At the r2SCAN level, Ag6Mo10O33 (silver molybdenum oxide) (P-1) shows an E_form of -1.74 eV per atom.
According to r2SCAN+rVV10, ordered Cd0.875Zn0.125Te (F-43m) has an E_form of -0.51 eV per atom.
According to r2SCAN+rVV10, PdTeO3 (C2/m) has an E_form of -0.82 eV per atom.
At the r2SCAN+U level, a random alloy of NixZn1−xO (x = 0.75) (Fm-3m) shows an E_form of -1.32 eV per atom.
At the r2SCAN level, monoclinic ZrO2 (P21/c) shows an E_form of -3.74 eV per atom. In experiments on it, the formation enthalpy is -259 kcal/mol (monoclinic, 298 K).
According to r2SCAN, ScRhSi (Pnma) has an E_form of -1.17 eV per atom.
According to r2SCAN+rVV10, a random alloy of (BixCr1−x)2Te3 (x = 0.75) (R-3m) has an E_form of -0.28 eV per atom.
At the r2SCAN+rVV10 level, NbIrS4 (Pmn21) shows an E_form of -0.91 eV per atom.